crystal & case & theory & remark & enthalpy change from the free reactants at 298 K [kJ mol⁻¹] \\
\hline
post-reaction complex of the ligand exchange RhF$_{6}$ + Al(CH$_{3}$)$_{2}$Cl → RhClF$_{5}$ + Al(CH$_{3}$)$_{2}$F in the gas phase & quartet spin state & PW6B95-D3(BJ)//ωB97X-D3(BJ) & not checked against measurements & -452.2 \\
intermediate of the gas-phase silylation Pt(acac)2 + SiH4 → Pt(SiH3)(acac) + Hacac & singlet, whose only reacting bonds are the old Pt-O and the new Pt-Si; Hacac: acetylacetone (enol), acac: acetylacetonate & ωB97M-V//ωB97X-D3(BJ) & not checked against measurements & -31.0 \\
intermediate in the gas-phase ligand metathesis TaI$_{5}$ + AlH(CH$_{3}$)$_{2}$ → TaHI$_{4}$ + Al(CH$_{3}$)$_{2}$I & in the singlet state, with the new bonds and those yet to be cleaved & PBE0-D3(BJ)//ωB97X-D3(BJ) & not checked against measurements & -145.6 \\
pre-reaction complex of the gas-phase ligand exchange Pt(CH2CHCH2)2 + AlCl3 → Pt(CH2CHCH2)Cl + Al(CH2CHCH2)Cl2 & total electron spin 0 & r2SCAN-D4//ωB97X-D3(BJ) & not checked against measurements & -98.6 \\
reactant complex of the gas-phase ligand exchange Rh(acac)3 + BH3 → RhH(acac)2 + BH2OC(CH3)(CHC(CH3)(O)) & singlet; acac: acetylacetonate & ωB97M-V//ωB97X-D3(BJ) & not checked against measurements & -66.2 \\
post-reaction complex of the abstraction MoF$_{5}$ + H → MoF$_{4}$ + HF in the gas phase & triplet state & ωB97M-V//ωB97X-D3(BJ) & not checked against measurements & -226.8 \\
intermediate of the gas-phase oxidative addition Rh(acac) + SiH2Cl2 → Rh(SiH2Cl)(acac)Cl & triplet, with both the old and the new bonds, off the path; acac: acetylacetonate & r2SCAN-D4//ωB97X-D3(BJ) & not checked against measurements; a ground state's spin is unsure & -160.1 \\
reactant complex (RC) of CH$_{3}$CH$_{2}$OH + Si(O)(OSiH$_{3}$)$_{2}$ → Si(OH)(OSiH$_{3}$)$_{2}$(OCH$_{2}$CH$_{3}$) (gas phase) & singlet; second reactant: a molecular model of a silanone, which is an Si=O; surface modeled: silica & PW6B95-D3(BJ)//ωB97X-D3(BJ) & not checked against measurements & -111.4 \\
an intermediate of the gas-phase ligand exchange AlF3 + AlCl3 → AlClF2 + AlCl2F & singlet, with both the old and the new bonds & ωB97M-V//ωB97X-D3(BJ) & not checked against measurements & -169.6 \\
the reactant complex of the gas-phase protolysis AlH(CH3)2 + CH3OH → AlH(CH3O)(CH3) + CH4 & singlet & ωB97M-V//ωB97X-D3(BJ) & not checked against measurements & -83.3 \\
an intermediate of the gas-phase ligand exchange Pt(MeCp)(CH3)3 + AlH3 → PtH(MeCp)(CH3)2 + AlH2(CH3) & singlet, with both the old and the new bonds & ωB97M-V//ωB97X-D3(BJ) & not checked against measurements & -23.4 \\
the reactant complex of the gas-phase protolysis AlF3 + HN(CH3)2 → Al(N(CH3)2)F2 + HF & singlet & r2SCAN-D4//ωB97X-D3(BJ) & not checked against measurements & -191.6 \\